Calculated properties

| compound | symmetry | system | theory | remark | result | experiment |
|---|---|---|---|---|---|---|
| Hf2IrPd | Cmcm | - | r2SCAN+SOC | - | density of states within about 0.2 eV of the Fermi level 0.599 states/eV per atom | - |
| KCrC₄H₄O₁₀ | C2/m, No. 12 | neutral missing oxygen atom (v_O) (site 2 of 3), supercell size: 40 atoms, reference: pure elements | r²SCAN | - | defect formation energy 4.52 eV | - |
| Ta8BiS15 | R3m | - | HSE06+D3(BJ) | - | density of states within about 0.4 eV of the Fermi level 0.402 states/eV per atom | - |
| TaPd | P4/mmm, No. 123 | - | mBEEF | doubtful: it includes the strain energy of another functional's geometry | energy of formation -0.34 eV per atom | - |
| MgPd₇Sb₂As₂ | C2/m, No. 12 | (100) slab, 8.1 Å thick film | r²SCAN | - | mean distance to the nearest neighbour 2.526 Å; distance between the film's outermost nuclei 7.639 Å; shortest distance between two atoms 2.388 Å | - |
| MgZn₇S₅Se₃ | Cm, No. 8 | neutral missing zinc atom (v_Zn) (site 1 of 7), calculated in a cell of 32 atoms | HSE | doubtful | calculated widest gap near the Fermi level 2.041 eV; net spin moment of the cell 2 μB | - |
| Rb₈Pt₂As₃P | Cm, No. 8 | - | r²SCAN | - | density 3.983 g/cm³; mean distance to the nearest neighbour 2.997 Å; lattice constant a 18.94 Å; lattice constant b 5.861 Å; lattice constant c 10.15 Å; β of the conventional cell 100.3 ° | - |
| Nb8Co | I4/mmm | - | r²SCAN | - | volume 17.1 Å³ per atom | - |
| MgHg₃SeTe₃ | R3m, No. 160 | - | r²SCAN | - | calculated gap between filled and empty levels 0.000 eV | - |
| CaYSe₂ | P4/mmm, No. 123 | - | MACE-MPA-0 (machine-learned potential) | - | energy of formation -1.89 eV per atom | - |
| Tl₂MnGeCl₆ | R3̄, No. 148 | (101̄0) slab, 8.3 Å thick film | HSE | not the ground state; doubtful: it includes the strain energy of another functional's geometry | surface energy 0.03 J/m² | - |
| ordered Hf₀.₅Ti₀.₅S₂ | P2₁/m, No. 11 | neutral sulfur self-interstitial (Sᵢ), calculated in a cell of 36 atoms | PBEsol+DMFT | - | largest lasting moment of a d shell in the paramagnet 0.043 μB; largest instantaneous moment of a d shell 1.415 μB | - |
| LaCeInGe₂ | Cmmm, No. 65 | - | HSE | doubtful | energy of formation -1.00 eV per atom | - |
| WGe₂ | I4/mmm, No. 139 | indium substitutional on germanium (In_Ge), substitution level 1/18 | r²SCAN | - | lattice constant a 3.335 Å; lattice constant c 8.252 Å; mean distance from the doped site to its 10 nearest neighbours 2.785 Å; change in volume per atom 1.587 % | - |
| PdPt₂Sb₂ | R3̄m, No. 166 | indium substitutional on antimony (In_Sb), substitution level 1/14 | optB88-vdW | - | density of states within about 0.4 eV of the Fermi level 0.402 states/eV per atom | - |
| NiCo₃Al₄ | Cmmm, No. 65 | - | GGA-PBEsol | - | volume 11.4 Å³ per atom | - |
| VSe₂ | - | ultrathin sheet | HISS | - | electron affinity 4.99 eV | - |
| ordered CdS₀.₅Se₀.₅ | Pmmn, No. 59 | - | HISS | - | calculated band gap 1.01 eV | - |
| ScCoFeGe2 | I-4m2 | Ni substituting for Fe, 1 in 5 | BEEF-vdW | - | density of states within about 0.4 eV of the Fermi level 0.711 states/eV per atom | - |
| LiInI4O12 | - | sheet | PBEsol+U | - | ionization potential 6.79 eV | - |
| Ru₃Co₂Rh₃ | Pmm2, No. 25 | - | BEEF-vdW | - | net moment 0.39 μB per atom | - |
| B11 TiAg | - | tantalum substitutional on titanium (Ta_Ti), substitution level 1/16 | r2SCAN+SOC | - | density of states within about 0.4 eV of the Fermi level 0.579 states/eV per atom | - |
| MoPd₄ | R3̄m, No. 166 | - | vdW-DF3-opt1 | - | density of states within about 0.2 eV of the Fermi level 1.218 states/eV per atom | - |
| Hg3Zn2Te5 | Imm2 | (100) surface, 8.9 Å film | r²SCAN | - | ionization potential 5.25 eV | - |
| ringwoodite (Mg₂SiO₄) | - | platinum substitutional on magnesium (Pt_Mg), substitution level 1/16 | GGA-PBEsol | - | net spin moment of the cell 2 μB; largest spin moment on one atom 1.197 μB | - |
| KAlS₂ | C2/c, No. 15 | - | SCAN | - | onset of strong absorption (10 per μm) 5.042 eV; reflectance at 589 nm 10.64 %; refractive index at 589 nm 1.968; extinction coefficient at 589 nm 0.000; refractive index at 193 nm 2.544; extinction coefficient at 193 nm 1.148 | - |
| Cu₂O | Pn3̄m, No. 224 | rhodium substitutional on copper (Rh_Cu), substitution level 1/16 | r²SCAN | - | substitution energy 1.15 eV | - |
| KHgS | C2/m | (001) surface, 14.2 Å film | r²SCAN | - | ionization potential 3.19 eV | - |
| Ti₂Cu₃ | I4/mmm, No. 139 | - | HISS | - | net moment 0.43 μB per atom | - |
| Sn3PbHgSe5 | Cm | - | r²SCAN | - | energy of formation -0.40 eV per atom | - |
| Al₂O₃ | P2₁/c, No. 14 | (010) slab, 18.0 Å thick film | r²SCAN | - | electron affinity 3.74 eV | Al2O3 (amorphous): electron affinity 3 eV |
| Pt₅Au₄ | I4/mmm, No. 139 | neutral missing platinum atom (v_Pt) (next to 6 Au and 6 Pt), calculated in a cell of 27 atoms | GGA-PBEsol | - | density of states within about 0.4 eV of the Fermi level 1.022 states/eV per atom | - |